Simulation summary

compound  space group  case  functional  remark  result  measured
rhombohedral LaRhH6  No. 166  -  DFT-LDA  -  formation energy from the elements -0.62 eV atom⁻¹  -
tetragonal Mg2YZn4  No. 139  -  r2SCAN meta-GGA  -  formation energy from the elements -0.24 eV atom⁻¹  -
trigonal InGa3PAs3  No. 156  -  r2SCAN meta-GGA  -  volume 23.5 A^3/atom  -
monoclinic In5P2As3  No. 5  -  GFN1-xTB (tight binding)  -  Debye temperature ΘD from the average sound velocity 208.4 K  -
rhombohedral NiB4  No. 166  under biaxial strain of +2% in the (0001) plane  HSE06 hybrid DFT  -  volume 7.4 A^3/atom  -
hexagonal Zr3Ga  No. 194  -  PET-OMat-S (machine-learned potential)  -  G_VRH 46.12 GPa; Young's modulus (Voigt–Reuss–Hill average) 119.6 GPa; elastic stiffness coefficient c11 151.2 GPa; elastic stiffness coefficient c12 77.16 GPa; elastic stiffness coefficient c13 66.22 GPa; elastic stiffness coefficient c33 161.6 GPa  -
triclinic SrAs2SeS3  No. 1  -  r2SCAN meta-GGA  -  static εr 17.6  -
monoclinic In3BN2SbP  No. 8  -  PET-OMAD-S (machine-learned potential)  without LO-TO splitting  highest phonon wavenumber at q = 0 (without LO–TO splitting) 851 cm-1  -
tetragonal Sc3Pd2Ni  No. 123  -  HSE03  -  calculated bandgap 0.00 eV  -
bct Si  No. 139  +1.5% strain along [001], no Poisson relaxation  HSE06 hybrid DFT  -  calculated direct gap Eg,dir 0.746 eV  unstrained Si (Fd-3m): smallest direct gap = 3.4 eV (300 K)
rhombohedral ScAlO3  No. 148  -  r2SCAN meta-GGA  -  CBM effective mass 2.63 m0  -
hexagonal Sr3Ca3As4P2  No. 189  -  TM  -  formation energy from the elements -1.11 eV atom⁻¹  -